Computed values

| formula | case | method | average anion displacement relative to the cations [Å] | effective anion charge averaged over the switching path [e] |
|---|---|---|---|---|
| polar orthorhombic Hf₀.₅Zr₀.₅O₂ with both Si substitution (3.12% of cation sites) and uncompensated O-site vacancies (3.12% of O sites) | stress-free, one quasi-random Zr16Hf15SiO62 cell, uniform polarization reversal with oxygen crossing the cation planes, through Pbcm | r2SCAN+rVV10 | 0.704 | -2.10 |
| Lu-substituted polar orthorhombic HfO₂ with Lu on 6.25% of cation sites and 1.56% of the O sites vacant to compensate it | (111) film at -2% biaxial strain, one quasi-random Hf30Lu2O63 cell, uniform polarization reversal through the tetragonal structure | r2SCAN+rVV10 | 0.561 | -1.95 |
| ferroelectric orthorhombic (Pca2_1) HfO₂ with 3.12% uncompensated oxygen vacancies (per O site) | (111) film at +2% biaxial strain, Hf32O62 cell, uniform polarization reversal with the polar and spacer layers swapping roles | r2SCAN+rVV10 | 0.537 | -1.99 |
| wurtzite AlN with In on 8.33% of the cation sites and Lu on 8.33% of the cation sites | stress-free, one quasi-random Al40In4Lu4N48 cell, uniform polarization reversal through the layered hexagonal structure | r2SCAN+rVV10 | 1.186 | -2.98 |